MS1 gives CaCd2Al2Se6 [P1] (remark: doubtful: it includes the strain energy of another functional's geometry) an E_f of -0.96 eV per atom.
r2SCAN+rVV10 gives PdIr2Si2 [P-3m1] an E_f of -0.57 eV per atom.
PBEsol gives InSiCN [No. 156] an E_f of -0.12 eV per atom.
PBEsol predicts that MgZn3O4 [No. 215] has an E_f of -1.76 eV per atom.
MACE-MPA-0 (machine-learned potential) predicts that BaBiPO6 [No. 149] has an E_f of -1.93 eV per atom.
BLYP gives Hf2BSe [P63/mmc] an E_f of -1.02 eV per atom.
r2SCAN+SOC predicts that Y2Au3Zn [No. 166] has an E_f of -0.64 eV per atom.
OFR2 predicts that ZrZnSn2 [No. 123] has an E_f of -0.17 eV per atom.